Calculated properties

rock salt VO, Mo_V center, 1 in 16 by PBEsol -> DOS within ~0.4 eV of E_F 0.664 states/eV per atom, spin polarization P close to the Fermi level 5.43 %, net spin magnetization integrated over the cell 0.389 Bohr magnetons, largest single-site spin moment (m_max) 1.999 Bohr magnetons
cubic LiGaGe [F-43m] by optB86b-vdW -> DOS within ~0.4 eV of E_F 0.066 states/eV per atom
TaNbC2 [P-3m1] by LAK -> DOS within ~0.4 eV of E_F 0.370 states/eV per atom
tetragonal CaBe2Ge2 [P4/nmm] by SCAN -> DOS within ~0.4 eV of E_F 0.151 states/eV per atom
HfWN2 [P-6m2], Nb substituting for W, 11.1% Nb by rev-vdW-DF2 -> DOS within ~0.4 eV of E_F 0.149 states/eV per atom
orthorhombic TiTaMo2Si8 [C222], Ga_Si center (next to 3 Mo, 5 Si, 1 Ta and 1 Ti), 12.5% Ga by PBEsol -> DOS within ~0.4 eV of E_F 0.391 states/eV per atom
LaNiBN [P4/nmm], S substituting for N, 25% S by r2SCAN -> DOS within ~0.4 eV of E_F 0.407 states/eV per atom
orthorhombic NiGe by LDA -> DOS within ~0.4 eV of E_F 0.319 states/eV per atom